DFT results

Crystal, Space group, Method, Nearest neighbours (Nb–Ir) [Å], Nearest neighbours (Sr–Ir) [Å]
SrNb2Ir2, I4/mmm, r²SCAN, 2.59, 3.45